Task: estimate the HSE result for a neutral Pd-on-Co antisite in CoPdGe4 in R-3m (24-atom cell).
Answer: density of states N(E) averaged over approximately EF ± 0.4 eV 0.281 states/eV per atom

Task: estimate the r2SCAN+D3(BJ) result for As substituting for S (next to 3 Ta) in HfTaS2Te2 in P3m1 (1 in 8).
Answer: density of states N(E) averaged over approximately EF ± 0.4 eV 0.419 states/eV per atom